DFT results

- 4H-SiC, B-on-C substitution adjacent to a Si monovacancy, Si at the h site, C at the k site, total moment 1 μB for q = +2 and 0 μB for q = +1, metastable geometry for q = +1: DD-r2SCAN (remark: it has rearranged away from the named sites; a lower state was found; one charge is never the lowest (negative U); the same atoms are lower as another defect; such values missed their lab check) relaxation energy (charge +2, from the geometry of charge +1) 0.33 eV, Huang Rhys factor (charge +2, from the geometry of charge +1) 5.2, effective phonon energy (charge +2, along the +2/+1 configuration coordinate) 54 meV, relaxation energy (charge +1, from the geometry of charge +2) 0.39 eV, Huang Rhys factor (charge +1, from the geometry of charge +2) 6.1, effective phonon energy (charge +1, along the +2/+1 configuration coordinate) 57 meV
- alpha-Al$_{2}$O$_{3}$, Pt interstitial, total magnetization (μB): 0 for q = 0, 1 for q = -1, metastable minimum for q = 0: HISS (remark: one charge is never the lowest (negative U); such values missed their lab check) relaxation energy (charge 0, from the geometry of charge -1) 1.65 eV
- Si, Pt at a substitutional site adjacent to the C interstitial, total magnetization (μB): 0 for q = 0, 1 for q = -1, metastable minimum for q = 0: DD-r2SCAN (remark: the same atoms are lower as another defect; a lower electronic state was found; such values missed their lab check) relaxation energy (charge 0, from the geometry of charge -1) 0.34 eV, Huang Rhys factor (charge 0, from the geometry of charge -1) 16, effective phonon energy (charge 0, along the 0/-1 configuration coordinate) 21 meV, relaxation energy (charge -1, from the geometry of charge 0) 0.32 eV, Huang Rhys factor (charge -1, from the geometry of charge 0) 15, effective phonon energy (charge -1, along the 0/-1 configuration coordinate) 22 meV
- cubic C in Fd$\bar{3}$m, No. 227, Ti at a substitutional site, total magnetization (μB): 0 for q = 0, 1 for q = -1: HSE06 (remark: such values missed their lab check) relaxation energy (charge 0, from the geometry of charge -1) 0.11 eV, Huang Rhys factor (charge 0, from the geometry of charge -1) 3.0, effective phonon energy (charge 0, along the 0/-1 configuration coordinate) 36 meV, relaxation energy (charge -1, from the geometry of charge 0) 0.76 eV, Huang Rhys factor (charge -1, from the geometry of charge 0) 24, effective phonon energy (charge -1, along the 0/-1 configuration coordinate) 32 meV